DFT results

[SCAN] CePdSb2 in P4/nmm: near-Fermi-level density of states (DOS, window half-width ≈ 0.4 eV) = 1.560 states/eV per atom
[r2SCAN+SOC] Na2Tl3Br5 in C2/m (remark: doubtful: it includes the strain energy of another functional's geometry): E_form = -1.33 eV per atom
[r2SCAN] delafossite YCuO2 in #166, La replacing Y, 1-in-7 replacement: ΔE_sub = 0.60 eV
[LDA (VWN)] antifluorite Li2S in Fm-3m, (110) surface, 4.0 Å film (remark: doubtful: it includes the strain energy of another functional's geometry): surface energy γ = 0.59 J m⁻²
[r2SCAN+D4] Bi2Sb2S3Te3 in #10, nanosheet, 2 ML: cleavage energy = 0.23 J m⁻²
[HSE06] TaW3S5Te3 in #6, neutral vacancy on the Te sublattice (site 1 of 3), calculated in a cell of 24 atoms: near-Fermi-level density of states (DOS, window half-width ≈ 0.4 eV) = 0.299 states/eV per atom
[BEEF-vdW] Pt5Cu2Ga in Pbam, (100) surface, 13.4 Å film: near-Fermi-level density of states (DOS, window half-width ≈ 0.2 eV) = 0.656 states/eV per atom
[PBEsol] CaPdNiAl5 in #44: near-Fermi-level density of states (DOS, window half-width ≈ 0.4 eV) = 0.351 states/eV per atom
[PBEsol] LuAlSi (100) surface in #63, t_film = 7.9 Å: electron work function = 3.81 eV
[r2SCAN] SrFeO6I (11-20) surface in #149, t_film = 7.8 Å (remark: not the ground state; doubtful: two programs disagree under PBEsol): magnetic moment = 0.41 μ_B/atom
[PBEsol] Au3Ag4In2 (100) surface in #12, t_film = 8.8 Å: surface energy γ = 1.04 J m⁻²
[MACE-MPA-0 (machine-learned potential)] BaPtZn3 in #36: Hill-averaged shear modulus G_H = 17.56 GPa, Hill-averaged Young's modulus = 46.43 GPa, Voigt-Reuss-Hill Poisson ratio ν_VRH = 0.322, longitudinal sound velocity v_l (polycrystalline) = 2.928 km s⁻¹, transverse elastic wave velocity in the polycrystal = 1.500 km s⁻¹, θ_D^el = 177.2 K
[r2SCAN] Ca2Zn2In in #127, neutral vacancy on the Ca sublattice, 30-atom supercell, referenced to the pure elements: defect formation enthalpy ΔH_f = 2.05 eV
[LDA] ZnAlGaSe4 in #74: effective mass of electrons = 0.17 m₀
[r2SCAN] YNiCuSi2 in I-4m2, (100) surface, 5.9 Å film: surface energy γ = 1.89 J m⁻²
[HSE06] WC-type tantalum mononitride, vanadium replacing Ta, 1-in-18 replacement: near-Fermi-level density of states (DOS, window half-width ≈ 0.4 eV) = 0.028 states/eV per atom